Within WC, NiPdScCd (F4̄3m) is found to have an enthalpy of formation of -0.52 eV/atom. Within DFT (LDA), cesium tetrafluoroarsenite (CsAsF₄) (C2) (remark: doubtful: it relaxed to a cell whose proportions differ from the given one's by over 8%) is found to have a calculated minimum direct energy gap of 4.421 eV. Within PBEsol+SOC, U2Ir2Sn (P4/mbm) (remark: doubtful) is found to have a net spin moment of 0.25 μB/atom. Within HSE12s, a two-dimensional crystal of ordered SnSe₀.₅Te₀.₅ (strained -1% along both in-plane axes) is found to have an average electron effective mass of 0.14 m₀. Within MACE-MPA-0 (machine-learned potential), AuGeSb (F4̄3m) ([110] axis strained uniaxially by +2%) is found to have an atomic volume of 24.0 Å^3/atom. NiCoC₂ (Amm2) (lattice parameters set to CoNiB₂ values) was studied in DFT-r2SCAN, where its density of states within about 0.2 eV of the Fermi energy equals 0.621 states/eV per atom and its average vF equals 2.766 10⁵ m/s. Within r2SCAN+D3(BJ), germanium disulphide (GeS₂) (P4₂/nmc) (at 1 GPa) is found to have a directionally averaged hole effective mass (harmonic mean) of 1.139 m₀. SeO2 (P42/mbc) (-1.2% uniaxial strain along [100]) was studied in PBE0, where its calculated minimum direct energy gap equals 6.013 eV and its median optical excitation energy equals 9.443 eV.